Simulation summary

| formula | system | theory | remark | result |
|---|---|---|---|---|
| I loss from cyclo[C(CH$_{2}$CH$_{3}$)(SiI$_{2}$)CHCHCHCH]* to the surface, giving cyclo[C(CH$_{2}$CH$_{3}$)(SiI)CHCHCHCH]* + I*, on Ni/Si-terminated NiSi(111) | - | harmonic transition-state theory on optB88-vdW//rev-vdW-DF2 | the same calculation in rev-vdW-DF2 missed its lab check on barriers | log10(k$_{f}$/s⁻¹) at 200 °C 12.5; log10(k$_{f}$/s⁻¹) at 300 °C 12.7; log10(k$_{f}$/s⁻¹) at 400 °C 12.9; log10 k$_{b}$ (s⁻¹ per site, unit coverages) at 300 °C 8.6 |
| CH$_{3}$C(O)CHC(CH$_{2}$)O + O → CH$_{2}$C(O)CHC(CH$_{2}$)O + OH reaction with all species adsorbed on Rh(211) | - | harmonic transition-state theory on r2SCAN+rVV10//rev-vdW-DF2 | the same calculation in rev-vdW-DF2 missed its lab check on barriers; the barrier may be too low, as DFT didn't follow the whole path; the slab's lower magnetic state isn't used | log10 of the forward reaction rate per site in s⁻¹ at unit coverages and 200 °C 3.4; log10 of the forward reaction rate per site in s⁻¹ at unit coverages and 300 °C 5.0; log10 of the forward reaction rate per site in s⁻¹ at unit coverages and 400 °C 6.1; log10 k$_{b}$ (s⁻¹ per site, unit coverages) at 300 °C 0.9 |
| SiCl$_{2}$OC(CH$_{3}$)(CHC(CH$_{3}$)(O))* → acac* + SiCl$_{2}$* on the Si-terminated (011) surface of MnP-type RhSi (b < a < c) | acac: acetylacetonate | harmonic transition-state theory on r2SCAN+rVV10//rev-vdW-DF2 | the same calculation in rev-vdW-DF2 missed its lab check on barriers; the saddle has no imaginary mode on a rigid slab | log10(k$_{f}$/s⁻¹) at 200 °C 3.0; log10(k$_{f}$/s⁻¹) at 300 °C 5.0; log10(k$_{f}$/s⁻¹) at 400 °C 6.4; log10 k$_{b}$ (s⁻¹ per site, unit coverages) at 300 °C 8.1 |
| reaction Al(CH3CH(CH2)CH3)2(dmap)* → Al(CH3CH(CH2)CH3)(dmap)* + CH3CH(CH2)CH3* on Al-terminated θ-CuAl2(001) | dmap: 1-dimethylamino-2-propoxide | harmonic transition-state theory on rev-vdW-DF2 | this method missed its lab check on barriers | log10(k$_{f}$/s⁻¹) at 200 °C 3.5; log10(k$_{f}$/s⁻¹) at 300 °C 5.1; log10(k$_{f}$/s⁻¹) at 400 °C 6.3; log10 k$_{b}$ (s⁻¹ per site, unit coverages) at 300 °C 1.6; log10 of the reactive sticking coefficient at 300 °C -0.1 |
| reaction CHNH* → CH* + NH* on Ni-terminated δ-Ni$_{2}$Si(100) (axes b < a < c) | - | harmonic transition-state theory on r2SCAN+rVV10//rev-vdW-DF2 | the same calculation in rev-vdW-DF2 missed its lab check on barriers | log10(k$_{f}$/s⁻¹) at 200 °C -0.8; log10(k$_{f}$/s⁻¹) at 300 °C 1.6; log10(k$_{f}$/s⁻¹) at 400 °C 3.4; log10 k$_{b}$ (s⁻¹ per site, unit coverages) at 300 °C 4.8 |
| AlClI$_{3}$* → AlClI$_{2}$* + I* on the Al-terminated Al$_{3}$Ta(110) surface | - | harmonic transition-state theory on r2SCAN+rVV10//rev-vdW-DF2 | the same calculation in rev-vdW-DF2 missed its lab check on barriers; a bond is so stretched that an adsorbate may be little more than its pieces | log10(k$_{f}$/s⁻¹) at 200 °C 11.8; log10(k$_{f}$/s⁻¹) at 300 °C 11.9; log10(k$_{f}$/s⁻¹) at 400 °C 11.9 |
| fragmentation of the adsorbed Al(acac)I complex into surface-bound AlI and acac species on NiAl(110) terminated by a layer of aluminum and nickel atoms | acac: acetylacetonate | harmonic transition-state theory on optB88-vdW//rev-vdW-DF2 | the same calculation in rev-vdW-DF2 missed its lab check on barriers | log10(k$_{f}$/s⁻¹) at 200 °C 1.0; log10(k$_{f}$/s⁻¹) at 300 °C 3.0; log10(k$_{f}$/s⁻¹) at 400 °C 4.4; log10 k$_{b}$ (s⁻¹ per site, unit coverages) at 300 °C 11.9 |
| reaction Ru(CH3C(CH)CHC(CH2)CH3)(dmpd)* → Ru(dmpd)* + CH3C(CH)CHC(CH2)CH3* on Ru(0001) | dmpd: 2,4-dimethylpentadienyl | harmonic transition-state theory on optB88-vdW//rev-vdW-DF2 | the same calculation in rev-vdW-DF2 missed its lab check on barriers | log10(k$_{f}$/s⁻¹) at 200 °C 8.7; log10(k$_{f}$/s⁻¹) at 300 °C 9.6; log10(k$_{f}$/s⁻¹) at 400 °C 10.3; log10 k$_{b}$ (s⁻¹ per site, unit coverages) at 300 °C 6.1 |